First-principles data

At the r²SCAN+D4 level, the silver thallium bismuth oxide Ag3Tl2BiO6 in C2/m shows a volume per atom of 16.8 Å³ per atom.
According to r²SCAN, the barium gold arsenide Ba2AuAs in Fm-3m has a volume per atom of 31.8 Å³ per atom.
At the PET-OMat-S (machine-learned potential) level, intermetallic SrMg4Sc in F-43m (under uniaxial strain of +0.8% in the [110] direction) shows a lowest optical-branch frequency at the BZ center (negative for an imaginary mode) of 100.5 cm^-1.
At the N12 level, the copper indium iodide CuInI4 in I-4 (remark: doubtful: it relaxed to a cell whose proportions differ from the given one's by over 8%) shows a volume per atom of 45.8 Å³ per atom.
According to PET-MAD-S 1.6 (machine-learned potential), the magnesium lanthanum nitride MgLa2N2 in I4/mmm has a bulk elastic modulus of 92 GPa.
According to GGA-PBEsol, the lithium tin oxide Li2SnO3 in C2/c has a mean electronic dielectric constant ε∞ of 3.408 and a static refractive index n(0) averaged over directions of 1.846.
At the PET-MAD-S 1.6+D3(BJ) (machine-learned potential) level, the tantalum oxide Ta2O5 in Cmmm (under +1.2% shear between [100] and [010]) shows an energy difference ΔE with respect to the unstrained lattice of 0.084 meV per atom and a shearing stress (τ) of 0.142 GPa.
At the HSE level, In3NSb2 in P3m1 shows a mean density of states in a window of roughly ±0.4 eV centred on EF of 0.117 states/eV per atom.
At the B3PW91 level, Ga4B3As7 in R3m shows a calculated lowest direct bandgap of 1.393 eV.
At the LDA level, antiperovskite La3CSn shows a mean density of states in a window of roughly ±0.2 eV centred on EF of 0.527 states/eV per atom.
According to r²SCAN, GaAsO4 in F-43m (remark: without LO-TO splitting) has an ω_max(Γ) of 1089 cm^-1.
At the HSE level, RuNi2Al3 in P4/mmm shows a mean density of states in a window of roughly ±0.4 eV centred on EF of 0.239 states/eV per atom.